Simulation summary

compound; symmetry; system; method; remark; substitutional energy [eV]
MoSTe; P3m1, No. 156; selenium-for-sulfur substitution (site 1 of 3), 1 in 12; r2SCAN+D3(BJ)-ATM+SOC; -; 0.30
BaI2O6; C2/c, No. 15; sulfur-for-oxygen substitution (site 3 of 3), 1 in 24; DFT-HSE06; -; 2.53
Nb4W2RuCu; R-3m, No. 166; tantalum-for-tungsten substitution, 1 in 8; DFT-HSE06; -; 0.20
SrMg6Ge2; P4/mmm, No. 123; arsenic-for-germanium substitution, 1 in 8; MS-B86bl; doubtful: it includes the strain energy of another functional's geometry; -0.66
IrPtSi4; Fddd, No. 70; aluminum-for-silicon substitution, 1 in 16; BEEF-vdW; doubtful: it includes the strain energy of another functional's geometry; -0.69
Ta3Nb5C4; P3m1, No. 156; tungsten-for-tantalum substitution (site 1 of 3), 1 in 12; DFT-PBEsol; -; 0.74
In6Se5S; P3m1, No. 156; gallium-for-indium substitution (site 2 of 6), 1 in 18; r2SCAN+D3(BJ); -; 0.05
SiO2; Ama2; S substituting for O (site 1 of 3), 1 in 32; DFT-PBEsol; -; 3.65
Mg2Au9Ag; P4/mmm; Pb substituting for Mg, 1 in 4; DFT-HSE06; -; 2.18
CoAuSn6; R-3; Pd substituting for Au, 1 in 4; DFT-PBEsol; -; -0.30
Ca5Pb3; P6_3/mcm, No. 193; indium-for-lead substitution, 1 in 12; optB88-vdW; doubtful: it includes the strain energy of another functional's geometry; 0.35
rhombohedral CdSnO3; -; rhenium-for-cadmium substitution, 1 in 8; DFT-PBEsol; -; 3.10
Ru6IrAg; P4/mmm, No. 123; copper-for-silver substitution, 1 in 4; MACE-MPA-0 (machine-learned potential); -; -0.91
Mn5Si3-type Y5Si3; -; titanium-for-yttrium substitution (15-fold site), 1 in 20; SevenNet-l3i5 (machine-learned potential); -; 0.97
In3GaAs4; Pm; S substituting for As (site 4 of 4), 1 in 16; DFT-PBEsol; -; -0.04
ZnS; P3m1; Hf substituting for Zn (site 2 of 8), 1 in 24; PET-OMat-S+D3(BJ) (machine-learned potential); -; 1.12